Computed values

We ran HSE on the point defect As(Bi) (site 1 of 2) in monoclinic BaBiO3 (C2/m, no. 12) (25% As-doped) and found that its length of lattice vector a is 10.50 angstrom, its cell parameter along the b axis is 5.999 angstrom, its unit-cell parameter c is 6.034 angstrom, its average nearest-neighbor distance at the 6-coordinate dopant site is 1.869 angstrom and its volume change per atom is -6.122 %.
We ran TASK on the point defect As(Se) (site 1 of 2) in a sheet of In2SSe2 (1 out of 8) (remark: doubtful) and found that its conduction band minimum below the vacuum level is 4.68 eV.
When the point defect Cl(P) in Y6SbP2Se3 (P-1, no. 2) (1 out of 6) is calculated with GGA-PBEsol, the mean density of states in a window of roughly ±0.4 eV centred on E_F is 0.360 states/eV per atom.
When the point defect V(Ca)[0] in Ca3Mg2Au3 (P-31m, no. 162) (48-atom supercell, referenced to the pure elements) is calculated with GGA-PBEsol, the E_form is 2.10 eV.
We ran GGA-PBEsol on the (010) surface of K2Li2HfSe4 (C2/m) (8.0 Å film) and found that its conduction band minimum below the vacuum level is 2.67 eV.
We ran LDA on Si substituting for Al (12-fold site) in CoAl4 (I4/mmm) (1 in 36) and found that its mean density of states in a window of roughly ±0.4 eV centred on E_F is 0.457 states/eV per atom.
When the point defect Zn(In) in MgSc2In (Cmcm, no. 63) (1 out of 12) is calculated with GGA-PBEsol, the substitution energy E_sub is 0.64 eV.
When the point defect Ti(Ga) in zinc-blende GaAs (1 out of 16) is calculated with LDA, the total spin magnetic moment of the cell is 0.926 μ_B and the largest on-site spin moment is 0.603 μ_B.